| formula | space group | theory | theoretical band gap E_g [eV] | measured |
|---|---|---|---|---|
| Ba3PbSe4 | Pm-3m | HSE06 hybrid DFT | 2.09 | - |
| Au2SnSb | P4/mmm | r2SCAN meta-GGA | 0.00 | - |
| calcite-type ScBO3 | R-3c | HSE06 hybrid DFT | 6.30 | - |
| titanium dioxide | C2/m | HSE06 hybrid DFT | 4.48 | TiO2 (anatase, I41/amd): band gap 3.2 eV |
| GaSiAsSe | C2/m | DD-r²SCANH with spin-orbit coupling | 1.98 | - |
| ordered PtSe0.5S0.5 | P4_2/mcm | r²SCAN+rVV10 | 0.57 | - |
| LaZnON | R3m | HSE06 hybrid DFT | 3.11 | - |
| delafossite CuInO2 | R-3m | HSE06 hybrid DFT | 1.72 | - |
| AgZn2AlO4 | I-42m | r2SCAN meta-GGA | 0.77 | - |
| CuAlAs4 | P4_1 | HSE06 hybrid DFT | 1.18 | - |
| Be7SiN6 | Pmm2 | DD-RSH-CAM | 4.97 | - |
| K4MgP14 | P-1 | HSE06 hybrid DFT | 2.84 | - |
| Cs7O2I3 | Cmmm | HSE06 hybrid DFT | 1.98 | - |
| Mg4Si6O6N6Te | P-43m | HSE06 hybrid DFT | 4.43 | - |
| LaAlN2 | I-42d | HSE06 hybrid DFT | 3.24 | - |
| Mn2InO5 | Pbam | r²SCAN+U | 1.44 | - |